{"formula": "CO3Zr8", "sg": "C2/m, no. 12", "case": "N at an interstitial site", "xc": "DFT-PBEsol", "Eb of one added N atom [eV]": 3.73, "lattice volume expansion due to a single nitrogen interstitial [Å^3]": -0.7, "change in total cell magnetisation on addition of one nitrogen atom [μ_B]": 0.00}
{"formula": "ScHf2N3", "sg": "P-3m1", "case": "interstitial N", "xc": "DFT-r2SCAN", "Eb of one added N atom [eV]": -2.55, "lattice volume expansion due to a single nitrogen interstitial [Å^3]": 13.9, "change in total cell magnetisation on addition of one nitrogen atom [μ_B]": 0.00}
{"formula": "BiIn3Te4", "sg": "I4/mmm, no. 139", "case": "N at an interstitial site", "xc": "r2SCAN+rVV10", "Eb of one added N atom [eV]": -1.72, "lattice volume expansion due to a single nitrogen interstitial [Å^3]": 8.8, "change in total cell magnetisation on addition of one nitrogen atom [μ_B]": 0.00}
{"formula": "AgCu7", "sg": "Pmmm, no. 47", "case": "N at an interstitial site", "xc": "DFT-r2SCAN", "Eb of one added N atom [eV]": -1.72, "lattice volume expansion due to a single nitrogen interstitial [Å^3]": 9.2, "change in total cell magnetisation on addition of one nitrogen atom [μ_B]": 0.00}
{"formula": "NbNi9Sn2", "sg": "P4/mmm, no. 123", "case": "N at an interstitial site", "xc": "DFT-r2SCAN", "Eb of one added N atom [eV]": -0.62, "lattice volume expansion due to a single nitrogen interstitial [Å^3]": 9.6, "change in total cell magnetisation on addition of one nitrogen atom [μ_B]": 0.00}
{"formula": "bixbyite In2O3", "sg": "Ia-3", "case": "interstitial N", "xc": "DFT-r2SCAN", "Eb of one added N atom [eV]": -4.52, "lattice volume expansion due to a single nitrogen interstitial [Å^3]": 9.8, "change in total cell magnetisation on addition of one nitrogen atom [μ_B]": 1}
{"formula": "N4ScZr3", "sg": "Pm-3m, no. 221", "case": "N self-interstitial", "xc": "DFT-r2SCAN", "remark": "sensitive to the k-mesh", "Eb of one added N atom [eV]": -2.67}
{"formula": "pentaniobium trisilicide (Nb5Si3)", "sg": "P6_3/mcm, no. 193", "case": "N at an interstitial site", "xc": "DFT-r2SCAN", "Eb of one added N atom [eV]": 3.88, "lattice volume expansion due to a single nitrogen interstitial [Å^3]": -0.8, "change in total cell magnetisation on addition of one nitrogen atom [μ_B]": 0.00}
{"formula": "N2YZr", "sg": "R-3m, no. 166", "case": "N self-interstitial", "xc": "DFT-r2SCAN", "Eb of one added N atom [eV]": -2.44, "lattice volume expansion due to a single nitrogen interstitial [Å^3]": 14.2, "change in total cell magnetisation on addition of one nitrogen atom [μ_B]": 0.00}
{"formula": "Hf3Ge2", "sg": "P4/mbm", "case": "interstitial N", "xc": "DFT-r2SCAN", "Eb of one added N atom [eV]": 2.86, "lattice volume expansion due to a single nitrogen interstitial [Å^3]": 1.4, "change in total cell magnetisation on addition of one nitrogen atom [μ_B]": 0.00}
{"formula": "B3Pd16", "sg": "C2/c, no. 15", "case": "N at an interstitial site", "xc": "DFT-r2SCAN", "Eb of one added N atom [eV]": -1.96, "lattice volume expansion due to a single nitrogen interstitial [Å^3]": 11.5, "change in total cell magnetisation on addition of one nitrogen atom [μ_B]": 0.00}
{"formula": "Bi4InPd15", "sg": "P4/mmm, no. 123", "case": "N at an interstitial site", "xc": "DFT-r2SCAN", "Eb of one added N atom [eV]": -2.24, "lattice volume expansion due to a single nitrogen interstitial [Å^3]": 10.4, "change in total cell magnetisation on addition of one nitrogen atom [μ_B]": 0.00}
{"formula": "C2Nb3Sn2Ti", "sg": "P3m1, no. 156", "case": "N at an interstitial site", "xc": "DFT-r2SCAN", "Eb of one added N atom [eV]": -0.33, "lattice volume expansion due to a single nitrogen interstitial [Å^3]": 12.1, "change in total cell magnetisation on addition of one nitrogen atom [μ_B]": 0.00}
{"formula": "C3O2Zr6", "sg": "C2/m, no. 12", "case": "N at an interstitial site", "xc": "DFT-r2SCAN", "remark": "with the framework broken", "Eb of one added N atom [eV]": 3.37}
{"formula": "Ruddlesden-Popper Ba2O4Zr", "case": "N at an interstitial site", "xc": "DFT-r2SCAN", "Eb of one added N atom [eV]": -3.05, "lattice volume expansion due to a single nitrogen interstitial [Å^3]": 8.7, "change in total cell magnetisation on addition of one nitrogen atom [μ_B]": 1}
{"formula": "Ga3Nb4Ta", "sg": "I4/mcm, no. 140", "case": "N at an interstitial site", "xc": "DFT-r2SCAN", "Eb of one added N atom [eV]": 0.97, "lattice volume expansion due to a single nitrogen interstitial [Å^3]": 10.6, "change in total cell magnetisation on addition of one nitrogen atom [μ_B]": 0.00}
{"formula": "CSiTi2", "sg": "P6_3/mmc, no. 194", "case": "N at an interstitial site", "xc": "DFT-r2SCAN", "remark": "sensitive to the k-mesh", "Eb of one added N atom [eV]": 1.25}
{"formula": "Ga2LuMg4", "sg": "Cmmm, no. 65", "case": "N at an interstitial site", "xc": "DFT-r2SCAN", "Eb of one added N atom [eV]": 1.48, "lattice volume expansion due to a single nitrogen interstitial [Å^3]": 3.1, "change in total cell magnetisation on addition of one nitrogen atom [μ_B]": 0.00}
{"formula": "In2NTi2", "sg": "R-3m, no. 166", "case": "N self-interstitial", "xc": "DFT-r2SCAN", "Eb of one added N atom [eV]": 0.02, "lattice volume expansion due to a single nitrogen interstitial [Å^3]": 6.4, "change in total cell magnetisation on addition of one nitrogen atom [μ_B]": 0.00}
{"formula": "Pb3SnTe4", "sg": "P4/mmm, no. 123", "case": "N at an interstitial site", "xc": "r2SCAN+rVV10", "Eb of one added N atom [eV]": -2.16, "lattice volume expansion due to a single nitrogen interstitial [Å^3]": 15.3, "change in total cell magnetisation on addition of one nitrogen atom [μ_B]": 0.00}
{"formula": "S2Sc3Se", "sg": "Immm, no. 71", "case": "N at an interstitial site", "xc": "DFT-r2SCAN", "Eb of one added N atom [eV]": 0.61, "lattice volume expansion due to a single nitrogen interstitial [Å^3]": 21.2, "change in total cell magnetisation on addition of one nitrogen atom [μ_B]": 0.00}
{"formula": "NbNi6Sc", "sg": "P6_3/mmc, no. 194", "case": "N at an interstitial site", "xc": "DFT-r2SCAN", "Eb of one added N atom [eV]": 0.00, "lattice volume expansion due to a single nitrogen interstitial [Å^3]": 8.5, "change in total cell magnetisation on addition of one nitrogen atom [μ_B]": 0.00}
{"formula": "Ti2GeSi3", "sg": "Pmmn", "case": "interstitial N", "xc": "DFT-r2SCAN", "Eb of one added N atom [eV]": -0.88, "lattice volume expansion due to a single nitrogen interstitial [Å^3]": 9.3, "change in total cell magnetisation on addition of one nitrogen atom [μ_B]": 0.00}
{"formula": "Ga4Sb2SnTe", "sg": "I-42m, no. 121", "case": "N at an interstitial site", "xc": "r2SCAN+rVV10", "remark": "may include the filling of a band", "Eb of one added N atom [eV]": -2.16}
{"formula": "MnNi15Zn4", "sg": "P4/mmm", "case": "interstitial N", "xc": "DFT-r2SCAN", "Eb of one added N atom [eV]": 0.39, "lattice volume expansion due to a single nitrogen interstitial [Å^3]": 6.9, "change in total cell magnetisation on addition of one nitrogen atom [μ_B]": -2.75}
{"formula": "Cd2HgSr", "sg": "Cmcm, no. 63", "case": "N at an interstitial site", "xc": "DFT-r2SCAN", "Eb of one added N atom [eV]": -0.70, "lattice volume expansion due to a single nitrogen interstitial [Å^3]": 11.3, "change in total cell magnetisation on addition of one nitrogen atom [μ_B]": 0.00}
{"formula": "beta-ZrSi", "sg": "Cmcm", "case": "interstitial N", "xc": "DFT-r2SCAN", "Eb of one added N atom [eV]": -0.37, "lattice volume expansion due to a single nitrogen interstitial [Å^3]": 8.4, "change in total cell magnetisation on addition of one nitrogen atom [μ_B]": 0.00}
{"formula": "Fe4MnSi3", "sg": "Amm2, no. 38", "case": "N at an interstitial site", "xc": "DFT-r2SCAN", "Eb of one added N atom [eV]": 0.21, "lattice volume expansion due to a single nitrogen interstitial [Å^3]": 1.3, "change in total cell magnetisation on addition of one nitrogen atom [μ_B]": -1.94}
{"formula": "La2Si3Zn6", "sg": "P-62m, no. 189", "case": "N at an interstitial site", "xc": "DFT-r2SCAN", "Eb of one added N atom [eV]": 0.08, "lattice volume expansion due to a single nitrogen interstitial [Å^3]": 9.3, "change in total cell magnetisation on addition of one nitrogen atom [μ_B]": 0.00}
{"formula": "CMoTa", "sg": "C2/m, no. 12", "case": "N at an interstitial site", "xc": "DFT-r2SCAN", "Eb of one added N atom [eV]": 0.52, "lattice volume expansion due to a single nitrogen interstitial [Å^3]": 3.4, "change in total cell magnetisation on addition of one nitrogen atom [μ_B]": 0.00}
{"formula": "Ti4CuGa5", "sg": "P4/m", "case": "interstitial N", "xc": "DFT-r2SCAN", "Eb of one added N atom [eV]": 1.58, "lattice volume expansion due to a single nitrogen interstitial [Å^3]": 5.8, "change in total cell magnetisation on addition of one nitrogen atom [μ_B]": 0.00}
{"formula": "Rh4TaZn3", "sg": "P4/mmm, no. 123", "case": "N at an interstitial site", "xc": "DFT-r2SCAN", "Eb of one added N atom [eV]": -2.03, "lattice volume expansion due to a single nitrogen interstitial [Å^3]": 9.5, "change in total cell magnetisation on addition of one nitrogen atom [μ_B]": 0.00}